Computed values

1. Ni-Pd compound Ni3Pd [P-3m1]: PET-OMat-S (machine-learned potential) single-crystal elastic constant C44 44.78 GPa
2. Zn2Cd4S3Se3 [P3m1]: Stillinger-Weber (force field) single-crystal elastic constant C44 33.80 GPa, Hill-averaged Poisson ratio 0.262, polycrystalline P-wave velocity 4.701 km s⁻¹, isotropic aggregate V_S 2.669 km s⁻¹, Θ_D (elastic) 304.1 K
3. ZnSnO3 [R32]: rigid-ion Morse (force field) single-crystal elastic constant C44 74.48 GPa, Hill-averaged Poisson ratio 0.296, polycrystalline P-wave velocity 6.139 km s⁻¹, isotropic aggregate V_S 3.305 km s⁻¹, Θ_D (elastic) 491.9 K
4. yttrium scandium nitride YScN2 [P4/mmm]: WC (remark: doubtful) single-crystal elastic constant C44 140.2 GPa, Hill-averaged Poisson ratio 0.196, polycrystalline P-wave velocity 8.366 km s⁻¹, isotropic aggregate V_S 5.143 km s⁻¹, Θ_D (elastic) 720.0 K
5. Fe-Co-Pd compound Fe2CoPd [P-6m2]: SevenNet-0 (machine-learned potential) single-crystal elastic constant C44 35.68 GPa, Hill-averaged Poisson ratio 0.411, polycrystalline P-wave velocity 5.156 km s⁻¹, isotropic aggregate V_S 2.000 km s⁻¹, Θ_D (elastic) 284.6 K
6. strontium hafnium niobium oxide Sr2HfNbO6 [P4/mmm]: MACE-MPA-0 (machine-learned potential) single-crystal elastic constant C44 63.30 GPa
7. Ga4InP4Sb [R3m]: MACE-MPA-0 (machine-learned potential) single-crystal elastic constant C44 30.87 GPa, Hill-averaged Poisson ratio 0.288, Vickers hardness H_V from an empirical formula 4.952 GPa, polycrystalline P-wave velocity 4.957 km s⁻¹, isotropic aggregate V_S 2.706 km s⁻¹, Θ_D (elastic) 312.8 K
8. Al6PAs5 [P3m1]: PET-OMAD-S (machine-learned potential) single-crystal elastic constant C44 32.60 GPa, Hill-averaged Poisson ratio 0.274, Vickers hardness H_V from an empirical formula 5.607 GPa, polycrystalline P-wave velocity 5.843 km s⁻¹, isotropic aggregate V_S 3.259 km s⁻¹, Θ_D (elastic) 382.9 K